crystal	space group	theory	formation energy per atom [eV atom⁻¹]
GaGeBi	R-3m, no. 166	r2SCAN+SOC	0.12